r2SCAN predicts that Ca8RhPd2 [Cm] has a ΔE_f of -0.3 eV per atom.
r2SCAN predicts that Ba4 Sr1 [R-3m] has a saturation magnetization of 0.008 T and a spin polarization P at the Fermi energy of 24 %.
r2SCAN gives Cr1 Ru3 [Pmm2] a ΔE_f of 0.0 eV per atom.
r2SCAN gives Ca3Cu2In3 [C2/m] an average volume per atom of 24 Å³ per atom.
r2SCAN predicts that Rh2 Y2 Zn1 [C2/c] has an EFG tensor eigenvalue V_zz for Y of 6.48 ×10²¹ V/m², an Y quadrupolar asymmetry parameter η_Q of 0.62, an EFG tensor eigenvalue V_zz for Rh of -13.7 ×10²¹ V/m², a Rh quadrupolar asymmetry parameter η_Q of 0.71, an EFG tensor eigenvalue V_zz for Zn of -6.70 ×10²¹ V/m² and a Zn quadrupolar asymmetry parameter η_Q of 0.30.
r2SCAN gives F6 Rb1 Tc1 [R-3m] a closest Tc–F contact distance of 1.88 Å and a closest Rb–F contact distance of 2.94 Å.
r2SCAN gives Mg1 Sr8 [I4/mmm] a reflectivity (450 nm) of 57 %, a reflectivity (550 nm) of 71 %, a reflectivity (633 nm) of 71 % and a reflectivity (650 nm) of 71 %.
HSE06 gives La1 S3 Ti1 [Pnma] a calculated VBM–CBM gap of 1.2 eV.
r2SCAN predicts that Al4 Co2 Ni1 Pt1 [R-3m] has a net magnetization of 0.3 μ_B/atom.
r2SCAN predicts that SrPt2Ga2 [P4/nmm] has a σ_abs/V for a small spherical nanoparticle in water at λ = 400–700 nm of 27 μm²/μm³ and a σ_abs/V for a small spherical nanoparticle in water at λ = 700–1350 nm of 4.9 μm²/μm³.
r2SCAN gives Fe4Pt5Ga [P4/mmm] a mean net atomic charge of Fe from Bader analysis of 0.78 e, a mean net atomic charge of Pt from Bader analysis of -0.79 e and a mean net atomic charge of Ga from Bader analysis of 0.82 e.
r2SCAN gives Al2 Si1 Ti1 [I4/mmm] a ΔE_f of -0.4 eV per atom.
r2SCAN predicts that Ag1 Al9 Sc2 [P4/mmm] has a lightness (L*) of 86, a colour parameter a* of 0.00, a CIELAB b* of 0.00 and a CIELAB chroma C* of 0.00.
r2SCAN gives barium tellurite [P21] a ΔE_f of -2.1 eV per atom.
r2SCAN+rVV10 predicts that Cs2Er2PuS6 [C2/m] has a closest Pu–S contact distance of 2.69 Å, a closest Er–S contact distance of 2.71 Å and a closest Cs–S contact distance of 3.48 Å.
r2SCAN predicts that Al4 Ir1 Pt1 Y2 [Amm2] has a ρλ figure of merit along the worst transport axis of 24.1 ×10⁻¹⁶ Ω m².